Compound  System  Theory  Remark  Result
V_O defect in the interface region of Al2O3 on Al0.25Ga0.75N(0001)  1.1 Å into the amorphous Al2O3 from interface 1, the Ga face, (0001), of Al0.25Ga0.75N against Al2O3, total charge 0, reaction: the O vacancy + H2 → 2 H on its cations  r²SCAN+rVV10  one path at one site in one model; a doubtful saddle; no saddle lies above both ends; not checked against measurements  energy of the transition state relative to the neutral site alone and H2 in the gas 0.96 eV
a regular Al-O bond near the interface of amorphous Al2O3 on monolayer WSe2  1.8 Å into the amorphous Al2O3 from interface 1, total charge 0, reaction: among the atoms of Al-O + H2, a step that breaks Al-O and H-H and forms Al-H, Al-O and O-H  HSE06+D3(BJ)  one path at one site in one model; a more direct path may be much lower; an end point may not be fully relaxed; not checked against measurements  energy of the transition state relative to the neutral site alone and H2 in the gas 1.82 eV
O vacancy near the interface of HfO2/SiO2 on the (110) surface of Si  0.4 Å into the amorphous SiO2 from interface 3, the second interface of SiO2 with HfO2, total charge 0, reaction: Si-Si + H2 → Si-H + H-Si  hybrid DFT (HSE06)  one path at one site in one model; not checked against measurements  energy of the transition state relative to the neutral site alone and H2 in the gas 2.68 eV; energy of the final state relative to the neutral site alone and H2 in the gas 0.14 eV